DFT results

Q: What does PET-MAD-S 1.6+D3(BJ) (machine-learned potential) give for a sheet of Sb2SSeTe (R3m) (3 layers)?
A: The cleavage energy Ecl is 0.36 J m⁻².

Task: estimate the PBEsol result for a (1 1 0)-oriented surface of half-Heusler NbCoSn (4.2 Å thick layer).
Answer: workfunction 4.42 eV

Q: What does PBEsol give for a Cd-on-Al substitution in AgCuAl (Imm2) (with 11.1% cadmium)?
A: The unit cell dimension a is 3.005 Å, the b-axis length is 3.252 Å, the cell parameter along the c axis is 8.816 Å, the mean dopant–neighbour distance over the 14 closest atoms is 2.857 Å and the relative variation of the volume per atom is 1.648 %.

Q: What does SevenNet-0 (machine-learned potential) give for In6P2As2BiSb (C2)?
A: The average volume per atom is 31.1 Å^3/atom.

Task: estimate the PET-OMat-S (machine-learned potential) result for the (11-20) surface of In2NP (P3m1) (5.8 Å film).
Answer: surface formation energy 0.55 J m⁻²

Task: estimate the PBEsol result for a (0 1 0)-oriented surface of ordered GeS0.4Te0.6 (Cm) (6.0 Å thick layer).
Answer: ionization potential (IP) 4.77 eV

Q: What does r2SCAN give for ordered Ga0.8Al0.2Sb0.4As0.6 (Cm)?
A: The effective mass of electrons is 0.05 m0.

Q: What does PBEsol give for a Sn-on-In substitution (next to 4 As) in In2GaAs2Sb (P3m1) (with 12.5% tin)?
A: The DOS near EF (about ±0.4 eV) is 0.144 states/eV per atom.

Task: estimate the PBEsol result for a (11-20)-oriented surface of hcp Ti (8.8 Å thick layer) (remark: doubtful).
Answer: DOS near EF (about ±0.2 eV) 1.114 states/eV per atom

Q: What does r2SCAN give for the neutral Re vacancy in Cs2ReCl6 (Fm-3m) (36-site supercell)?
A: The net spin magnetization integrated over the cell is 7 μB and the largest single-site spin moment (m_max) is 1.729 μB.

Q: What does MACE-MPA-0 (machine-learned potential) give for the (11-20) surface of CdMnTe2 (P3m1) (9.0 Å film) (remark: not the ground state)?
A: The surface formation energy is 0.24 J m⁻².

Q: What does LDA give for a sheet of paraguanajuatite (Bi2Se3) (thickness of 2 layers)?
A: The ionization potential (IP) is 5.69 eV.

Task: estimate the HSE06@PBE result for a (11-20)-oriented surface of In2AlSb3 (P3m1) (4.5 Å thick layer).
Answer: calculated smallest direct gap 1.877 eV

Task: estimate the r²SCAN+SOC result for BaSrSi4 (C2221) (remark: doubtful: it includes the strain energy of another functional's geometry).
Answer: E_form -0.43 eV per atom

Task: estimate the SevenNet-0 (machine-learned potential) result for a (0 0 1)-oriented surface of NaBiF6 (Fm-3m) (4.3 Å thick layer).
Answer: surface formation energy 0.08 J m⁻²

Q: What does PBEsol give for HfSnSiGeO8 (I-4)?
A: The average volume per atom is 10.1 Å^3/atom.

Task: estimate the SevenNet-0 (machine-learned potential) result for ordered Mg0.5Zn0.5Sn0.5Ge0.5O3 (R3).
Answer: E_form -1.85 eV per atom

Task: estimate the PBEsol result for SnGe2SeTe2 (Cm) (remark: without LO-TO splitting).
Answer: highest phonon wavenumber at q = 0 (without LO–TO splitting) 170 cm^-1

Task: estimate the PBE result for a (0 0 1)-oriented surface of MnP-type NiSi (Pnma) (8.3 Å thick layer) (remark: doubtful: it includes the strain energy of another functional's geometry).
Answer: surface formation energy 1.93 J m⁻²

Q: What does PBEsol give for the (10-10) surface of NiAs-type PtBi (P63/mmc) (11.3 Å film)?
A: The average nearest-neighbor distance is 2.779 Å, the film thickness measured between the outermost atomic centers is 9.732 Å and the shortest interatomic distance is 2.732 Å.

Q: What does PBE give for Cu substituting for Mn (next to 4 Ni and 8 Pd) in Mn2Pd3Ni3 (P-4m2) (1 in 8)?
A: The unit cell dimension a is 3.743 Å, the cell parameter along the c axis is 7.576 Å, the mean dopant–neighbour distance over the 12 closest atoms is 2.690 Å and the relative variation of the volume per atom is -0.334 %.

Task: estimate the PBE+D3(BJ) result for the neutral Se vacancy (site 3 of 4) in TaW3Se8 (Pmm2) (24-site supercell).
Answer: average outward relaxation of the first-neighbor shell around the defect -0.131 Å and largest displacement magnitude among host-lattice atoms 0.161 Å

Task: estimate the SevenNet-0 (machine-learned potential) result for the neutral Sc vacancy in ordered Sc0.5In0.5N (R-3m) (pure-element reservoirs, 28-atom supercell).
Answer: formation energy 5.77 eV

Task: estimate the PBE result for a C-on-N substitution in ordered Ga0.25Al0.75N (P-43m) (sublattice concentration 1/16) (remark: doubtful: it includes the strain energy of another functional's geometry).
Answer: substitution energy 4.55 eV